| Crystal | Case | Method | Remark | Smallest pseudocubic lattice constant [Å] | Median of the three pseudocubic lattice parameters [Å] | Longest edge of the pseudocubic cell [Å] |
|---|---|---|---|---|---|---|
| La-doped polar orthorhombic HfO$_2$ (Pca2₁) with La on 6.25% of cation sites and charge-compensating vacancies on 1.56% of O sites | coherent with the (111) plane of the polar phase at +2% biaxial strain, in its own most stable orientation, one SQS supercell (Hf$_{30}$La$_2$O$_{63}$) | r2SCAN+rVV10 | not checked against measurements | 5.088 | 5.122 | 5.308 |
| cation-anion co-doped ZrO$_2$ (Ta on 6.25% of metal sites, N on 3.12% of anion sites) in the antipolar orthorhombic Pbca phase | zero external stress, random alloy modelled by one Zr$_{30}$Ta$_2$O$_{62}$N$_2$ SQS | r2SCAN+rVV10 | not checked against measurements | 5.024 | 5.080 | 5.250 |
| antipolar orthorhombic (Pbca) ZrO$_2$ doped with 6.25 cat.% Ga, charge-compensated by oxygen vacancies on 1.56% of the O sites | coherent with the (001) plane of the polar phase at +1% biaxial strain, in its own most stable orientation, one SQS supercell (Zr$_{30}$Ga$_2$O$_{63}$) | DFT-LDA | not checked against measurements | 4.940 | 5.057 | 5.249 |
| antipolar orthorhombic (Pbca) ZrO2 with Sn on 6.25% of the cation sites | clamped to the polar phase's (001) plane at -2% biaxial strain, in its own lowest orientation, one quasi-random Zr30Sn2O64 cell | DFT (PBEsol) | not checked against measurements | 4.947 | 5.158 | 5.250 |
| antiferroelectric orthorhombic (Pbca) HfO$_2$ doped with nitrogen at 3.12% of the anion sites and compensated by vacancies at 1.56% of the oxygen sites | in-plane lattice fixed to that of the (111)-oriented polar phase under -2% biaxial strain, own lowest-energy orientation, Hf$_{32}$O$_{61}$N$_2$ supercell | DFT-LDA | not checked against measurements | 4.918 | 4.993 | 5.135 |
| nonpolar orthorhombic Pbcn polymorph of HfO$_2$ at cation fractions of 3.12% Sc and 3.12% V | zero external stress, random alloy modelled by one Hf$_{30}$ScVO$_{64}$ SQS | r2SCAN meta-GGA | not checked against measurements | 4.891 | 5.204 | 5.733 |
| Er-doped polar orthorhombic ZrO$_2$ (Pca2₁) with Er on 6.25% of cation sites and charge-compensating vacancies on 1.56% of O sites | coherent with the (111) plane of the polar phase at 0% biaxial strain, in its own most stable orientation, one SQS supercell (Zr$_{30}$Er$_2$O$_{63}$) | r2SCAN meta-GGA | not checked against measurements | 5.087 | 5.130 | 5.290 |
| antipolar orthorhombic (Pbca) ZrO2 with Al on 12.5% of the cation sites and compensating vacancies on 3.12% of the O sites, with the dopants filling adjacent cation planes in turn, normal to the polar phase's a axis | Zr$_{28}$Al$_4$O$_{62}$ cell at its equilibrium lattice parameters | DFT (PBEsol) | not checked against measurements | 5.010 | 5.053 | 5.175 |
| vacancy-compensated Sc-doped ZrO$_2$ (monoclinic, P21/c) with 12.5% Sc on cation sites and 3.12% vacancies on O sites | coherent with the (001) plane of the polar phase at 0% biaxial strain, in its own most stable orientation, one SQS supercell (Zr$_{28}$Sc$_4$O$_{62}$) | r2SCAN meta-GGA | not checked against measurements | 5.074 | 5.251 | 5.321 |
| polar orthorhombic (Pca21) Hf0.5Zr0.5O2 with Ce on 12.5% of the cation sites | clamped to the polar phase's (111) plane at 0% biaxial strain, in its own lowest orientation, one quasi-random Hf14Zr14Ce4O64 cell | r2SCAN meta-GGA | not checked against measurements | 5.110 | 5.143 | 5.300 |
| polar orthorhombic (Pca21) Hf0.5Zr0.5O2 with uncompensated vacancies on 1.56% of the O sites | clamped to the polar phase's (111) plane at +2% biaxial strain, in its own lowest orientation, one quasi-random Hf16Zr16O63 cell | DFT-LDA | not checked against measurements | 5.038 | 5.039 | 5.241 |
| antipolar orthorhombic (Pbca) Hf$_{0.5}$Zr$_{0.5}$O$_2$ doped with 6.25 cat.% Mg, charge-compensated by oxygen vacancies on 3.12% of the O sites | coherent with the (111) plane of the polar phase at 0% biaxial strain, in its own most stable orientation, one SQS supercell (Hf$_{15}$Zr$_{15}$Mg$_2$O$_{62}$) | r2SCAN meta-GGA | not checked against measurements | 5.028 | 5.101 | 5.228 |
| Gd-doped polar orthorhombic HfO$_2$ (Pca2₁) with Gd on 6.25% of cation sites and charge-compensating vacancies on 1.56% of O sites | coherent with the (111) plane of the polar phase at 0% biaxial strain, in its own most stable orientation, one SQS supercell (Hf$_{30}$Gd$_2$O$_{63}$) | DFT-LDA | not checked against measurements | 4.998 | 5.035 | 5.194 |
| antipolar orthorhombic (Pbca) Hf$_{0.5}$Zr$_{0.5}$O$_2$ doped with 6.25 cat.% Ba, charge-compensated by oxygen vacancies on 3.12% of the O sites | coherent with the (111) plane of the polar phase at -2% biaxial strain, in its own most stable orientation, one SQS supercell (Hf$_{15}$Zr$_{15}$Ba$_2$O$_{62}$) | DFT (PBEsol) | not checked against measurements | 4.978 | 5.097 | 5.250 |
| non-polar orthorhombic (Pbcn) HfO2 with Al on 9.38% of the cation sites and V on 9.38% of the cation sites | stress-free, one quasi-random Hf26Al3V3O64 cell | r2SCAN+rVV10 | not checked against measurements | 4.827 | 5.109 | 5.645 |
| polar orthorhombic (Pca21) HfO2 with Ba on 6.25% of the cation sites and compensating vacancies on 3.12% of the O sites | clamped to the polar phase's (111) plane at -2% biaxial strain, in its own lowest orientation, one quasi-random Hf30Ba2O62 cell | r2SCAN meta-GGA | not checked against measurements | 4.994 | 5.090 | 5.257 |